First-principles data

With r2SCAN+rVV10, we obtain for Sr-doped polar orthorhombic ZrO2 (Pca2₁) with Sr on 6.25% of cation sites and charge-compensating vacancies on 3.12% of O sites ((111) film, biaxial strain ε = -2%, one quasi-random cation arrangement in a Zr30Sr2O62 cell) a crystal density of 5.990 g/cc and an effective polar phonon frequency of 287 cm⁻¹.

With r2SCAN+rVV10, we obtain for lutetium-doped wurtzite GaN (16.7% of cation sites) ((0001) film, biaxial strain ε = +1%, one quasi-random cation arrangement in a Ga40Lu8N48 cell) a volume/cation of 24.43 Å^3, a ratio of lattice constants c/a of 1.573, a mean wurtzite u value of 0.3847 and a mean in-plane stress (tensile positive) of 3.4 GPa.

With r2SCAN ΔSCF on r2SCAN+rVV10 geometries, we obtain for a C atom (in C7H12HfNO2; bonded to 3 H and N; one of 2 alike) of the adsorbed product of the step O-Hf(C5H5)(NMe2)2* + H2O2 → O-Hf(C5H5)(NMe2)(OOH)* + HNMe2 (earlier: HfCp(NMe2)3 binds at O-H and loses NMe2 as HNMe2) on (101) face of alpha-cristobalite SiO2 carrying 4.9 hydroxyls per square nanometre as single silanols (at a coverage of 0.61/nm²) (remark: its lab check passed, but had no case like this; the product may have lower forms) a binding energy E_b of the carbon 1s level with respect to the vacuum level of the surface without adsorbates (calibrated to one measured line) of 290.75 eV.

With B2GP-PLYP-D3(BJ)//ωB97X-D3(BJ), we obtain for the gas-phase dissociation AlMe(NCO) → Al(NCO) + CH3 (remark: not checked against measurements) a ΔE_diss(0 K) of 1.50 eV.